PBEsol ΔSCF on r²SCAN+rVV10 geometries gives a surface Ta atom (bonded to H and 5 N; 0.5 Å below the adsorbate-free surface's top heavy atom) beside reacted HBr (split into Br (on Ta) and H (on Ta)) on clean c-TaN(100) with a distorted structure (surface coverage 0.65 nm⁻²) (remark: its lab check passed, but had no case like this; the thin slab distorts; the surface is metastable, as it has a lower form; the slab is probably too thin, so it may be 0.4 eV off; its calibration, in a metal, may not carry over; other products may be lower) a core-level Ta 4f7/2 binding energy (from the Fermi level, calibrated to one measured line) of 23.57 eV.